Ba3La2Ti2Nb2O15 (P-3m1); r²SCAN; calculated bandgap energy 2.95 eV
SrPtBr6 (C2/c); HSE06; calculated bandgap energy 2.36 eV
CeThPu2P4 (P2/m); r²SCAN; calculated bandgap energy 0.09 eV
TlHgIrF6 (P-31c); HSE06; calculated bandgap energy 2.33 eV